{"compound": "Ca2PdPt3Ge4", "space_group": "No. 115", "method": "r2SCAN", "stiffness coefficient c11 [GPa]": 158, "stiffness coefficient c12 [GPa]": 71.1, "stiffness coefficient c13 [GPa]": 110, "stiffness coefficient c33 [GPa]": 161, "stiffness coefficient c44 [GPa]": 37.6, "stiffness coefficient c66 [GPa]": 12.6}
{"compound": "Bi4As3Se", "space_group": "No. 6", "method": "r²SCAN+rVV10", "stiffness coefficient c44 [GPa]": 26.6, "stiffness coefficient c55 [GPa]": 28.5, "stiffness coefficient c66 [GPa]": 15.7, "stiffness coefficient c15 [GPa]": -17.7, "stiffness coefficient c25 [GPa]": 21.6, "stiffness coefficient c35 [GPa]": -2.1}
{"compound": "C16H10Br2F4N6O2", "space_group": "P-1", "method": "r²SCAN+rVV10", "stiffness coefficient c45 [GPa]": -2.9, "stiffness coefficient c46 [GPa]": -2.4, "stiffness coefficient c56 [GPa]": 1.6}
{"compound": "Y5SiS5", "space_group": "C2/m", "method": "r2SCAN", "stiffness coefficient c44 [GPa]": 35.6, "stiffness coefficient c55 [GPa]": 58.2, "stiffness coefficient c66 [GPa]": 37.7, "stiffness coefficient c15 [GPa]": -14.3, "stiffness coefficient c25 [GPa]": 1.3, "stiffness coefficient c35 [GPa]": 17.1}
{"compound": "ScCr(BO3)2", "space_group": "No. 148", "method": "r²SCAN+U", "stiffness coefficient c15 [GPa]": -9.5}
{"compound": "ScSeS", "space_group": "No. 12", "method": "r2SCAN", "stiffness coefficient c44 [GPa]": 27.5, "stiffness coefficient c55 [GPa]": 19.0, "stiffness coefficient c66 [GPa]": 23.7, "stiffness coefficient c15 [GPa]": 15.4, "stiffness coefficient c25 [GPa]": 0.9, "stiffness coefficient c35 [GPa]": -9.0}
{"compound": "HgCdTeSe", "space_group": "No. 160", "method": "r²SCAN+rVV10", "stiffness coefficient c11 [GPa]": 71.2, "stiffness coefficient c12 [GPa]": 38.9, "stiffness coefficient c13 [GPa]": 33.9, "stiffness coefficient c33 [GPa]": 72.0, "stiffness coefficient c44 [GPa]": 11.3, "stiffness coefficient c14 [GPa]": -6.1}
{"compound": "Cu8Ga2Si", "space_group": "C2/m", "method": "r2SCAN", "stiffness coefficient c11 [GPa]": 232, "stiffness coefficient c12 [GPa]": 129, "stiffness coefficient c13 [GPa]": 90.6, "stiffness coefficient c22 [GPa]": 191, "stiffness coefficient c23 [GPa]": 127, "stiffness coefficient c33 [GPa]": 240}
{"compound": "RbAu4In6", "space_group": "No. 187", "method": "r2SCAN", "stiffness coefficient c11 [GPa]": 95.0, "stiffness coefficient c12 [GPa]": 51.2, "stiffness coefficient c13 [GPa]": 49.0, "stiffness coefficient c33 [GPa]": 85.1, "stiffness coefficient c44 [GPa]": 26.8}
{"compound": "CaYMg2", "space_group": "No. 123", "method": "r2SCAN", "stiffness coefficient c11 [GPa]": 47.1, "stiffness coefficient c12 [GPa]": 30.9, "stiffness coefficient c13 [GPa]": 26.2, "stiffness coefficient c33 [GPa]": 48.9, "stiffness coefficient c44 [GPa]": 33.7, "stiffness coefficient c66 [GPa]": 40.2}
{"compound": "Ag2HgGeS4", "space_group": "No. 7", "method": "r2SCAN", "stiffness coefficient c11 [GPa]": 93.6, "stiffness coefficient c12 [GPa]": 46.1, "stiffness coefficient c13 [GPa]": 41.8, "stiffness coefficient c22 [GPa]": 77.5, "stiffness coefficient c23 [GPa]": 47.0, "stiffness coefficient c33 [GPa]": 73.0}
{"compound": "Mg2GaPN4", "space_group": "No. 31", "method": "r2SCAN", "stiffness coefficient c11 [GPa]": 333, "stiffness coefficient c12 [GPa]": 95.2, "stiffness coefficient c13 [GPa]": 79.4, "stiffness coefficient c22 [GPa]": 318, "stiffness coefficient c23 [GPa]": 107, "stiffness coefficient c33 [GPa]": 321}
{"compound": "stibioclaudetite (SbAsO3)", "space_group": "No. 14", "method": "r²SCAN+rVV10", "stiffness coefficient c11 [GPa]": 60.0, "stiffness coefficient c12 [GPa]": 11.0, "stiffness coefficient c13 [GPa]": 10.5, "stiffness coefficient c22 [GPa]": 43.4, "stiffness coefficient c23 [GPa]": 13.2, "stiffness coefficient c33 [GPa]": 47.7}
{"compound": "NiMnO2(OH)", "space_group": "No. 36", "method": "r²SCAN+U", "stiffness coefficient c44 [GPa]": 54.7, "stiffness coefficient c55 [GPa]": 57.7, "stiffness coefficient c66 [GPa]": 64.5}
{"compound": "MgHfV2O6", "space_group": "P1", "method": "r²SCAN+U", "stiffness coefficient c45 [GPa]": 6.2, "stiffness coefficient c46 [GPa]": 3.5, "stiffness coefficient c56 [GPa]": -1.1}
{"compound": "Ca2Au4InAl3", "space_group": "No. 115", "method": "r2SCAN", "stiffness coefficient c11 [GPa]": 119, "stiffness coefficient c12 [GPa]": 53.3, "stiffness coefficient c13 [GPa]": 75.0, "stiffness coefficient c33 [GPa]": 130, "stiffness coefficient c44 [GPa]": 23.4, "stiffness coefficient c66 [GPa]": 22.5}
{"compound": "Sc5Zr4N10", "space_group": "C2/m", "method": "r2SCAN", "stiffness coefficient c11 [GPa]": 396, "stiffness coefficient c12 [GPa]": 123, "stiffness coefficient c13 [GPa]": 101, "stiffness coefficient c22 [GPa]": 429, "stiffness coefficient c23 [GPa]": 127, "stiffness coefficient c33 [GPa]": 417}
{"compound": "Ga2AlTe3", "space_group": "C2/m", "method": "r²SCAN+rVV10", "stiffness coefficient c11 [GPa]": 27.2, "stiffness coefficient c12 [GPa]": 16.8, "stiffness coefficient c13 [GPa]": 11.6, "stiffness coefficient c22 [GPa]": 76.3, "stiffness coefficient c23 [GPa]": 9.7, "stiffness coefficient c33 [GPa]": 58.2}
{"compound": "SiF4", "space_group": "I-43m", "method": "r²SCAN+rVV10", "stiffness coefficient c11 [GPa]": 14.3, "stiffness coefficient c12 [GPa]": 11.0, "stiffness coefficient c44 [GPa]": 11.8}
{"compound": "C22H15Cl2O6P", "space_group": "No. 1", "method": "r²SCAN+rVV10", "stiffness coefficient c24 [GPa]": 1.3, "stiffness coefficient c25 [GPa]": -0.2, "stiffness coefficient c26 [GPa]": 2.5, "stiffness coefficient c34 [GPa]": 3.3, "stiffness coefficient c35 [GPa]": -3.8, "stiffness coefficient c36 [GPa]": 1.7}
{"compound": "Co2AlSi", "space_group": "P4/mmm", "method": "r2SCAN", "stiffness coefficient c11 [GPa]": 347, "stiffness coefficient c12 [GPa]": 150, "stiffness coefficient c13 [GPa]": 155, "stiffness coefficient c33 [GPa]": 310, "stiffness coefficient c44 [GPa]": 147, "stiffness coefficient c66 [GPa]": 143}
{"compound": "Fr2TlScF6", "space_group": "No. 225", "method": "r2SCAN", "stiffness coefficient c11 [GPa]": 69.1, "stiffness coefficient c12 [GPa]": 22.5, "stiffness coefficient c44 [GPa]": 11.0}
{"compound": "BaCuBS3", "space_group": "C2/m", "method": "r2SCAN", "stiffness coefficient c11 [GPa]": 57.1, "stiffness coefficient c12 [GPa]": 19.6, "stiffness coefficient c13 [GPa]": 11.1, "stiffness coefficient c22 [GPa]": 102, "stiffness coefficient c23 [GPa]": 18.8, "stiffness coefficient c33 [GPa]": 69.3}
{"compound": "C6H18Cl2MnN18O4", "space_group": "P3", "method": "r²SCAN+rVV10", "stiffness coefficient c15 [GPa]": 0.2}
{"compound": "Y4FeGa", "space_group": "No. 2", "method": "r2SCAN", "stiffness coefficient c45 [GPa]": -0.3, "stiffness coefficient c46 [GPa]": -0.4, "stiffness coefficient c56 [GPa]": 1.4}
{"compound": "TiNi9Ge2", "space_group": "No. 123", "method": "r2SCAN", "stiffness coefficient c11 [GPa]": 297, "stiffness coefficient c12 [GPa]": 174, "stiffness coefficient c13 [GPa]": 174, "stiffness coefficient c33 [GPa]": 292, "stiffness coefficient c44 [GPa]": 129, "stiffness coefficient c66 [GPa]": 126}
{"compound": "pyrochlore-type lanthanum zirconium oxide", "method": "r2SCAN", "stiffness coefficient c11 [GPa]": 282, "stiffness coefficient c12 [GPa]": 114, "stiffness coefficient c44 [GPa]": 93.1}
{"compound": "CaBi2FeO6", "space_group": "R3", "method": "r²SCAN+U", "stiffness coefficient c11 [GPa]": 193, "stiffness coefficient c12 [GPa]": 122, "stiffness coefficient c13 [GPa]": 72.6, "stiffness coefficient c33 [GPa]": 132, "stiffness coefficient c44 [GPa]": 44.9, "stiffness coefficient c14 [GPa]": -3.8}
{"compound": "rubidium metatitanate", "space_group": "No. 64", "method": "r2SCAN", "stiffness coefficient c44 [GPa]": 10.5, "stiffness coefficient c55 [GPa]": 17.7, "stiffness coefficient c66 [GPa]": 10.8}
{"compound": "BaSbF5", "space_group": "No. 57", "method": "r2SCAN", "stiffness coefficient c44 [GPa]": 27.7, "stiffness coefficient c55 [GPa]": 24.2, "stiffness coefficient c66 [GPa]": 11.3}
{"compound": "Sc6Zn5Si", "space_group": "No. 65", "method": "r2SCAN", "stiffness coefficient c11 [GPa]": 171, "stiffness coefficient c12 [GPa]": 21.6, "stiffness coefficient c13 [GPa]": 68.8, "stiffness coefficient c22 [GPa]": 162, "stiffness coefficient c23 [GPa]": 65.6, "stiffness coefficient c33 [GPa]": 121}
{"compound": "La2AgMnSe5", "space_group": "Cmcm", "method": "r2SCAN", "stiffness coefficient c11 [GPa]": 105, "stiffness coefficient c12 [GPa]": 52.3, "stiffness coefficient c13 [GPa]": 39.6, "stiffness coefficient c22 [GPa]": 113, "stiffness coefficient c23 [GPa]": 49.0, "stiffness coefficient c33 [GPa]": 99.9}